First-principles data

With PBEsol, we obtain for Co on the Al site (CoAl) in alpha-Al2O3 (neutral) a d(Co–O) for the 3 closest O atoms of 1.92 Å, a Co–O bond-stretching force constant (3 nearest O neighbours) of 7.7 eV/Å², an interatomic distance r between Co and its 4th–6th closest O atoms of 1.92 Å and a bond-stretching force constant k between Co and its 4th through 6th closest O atoms of 7.0 eV/Å².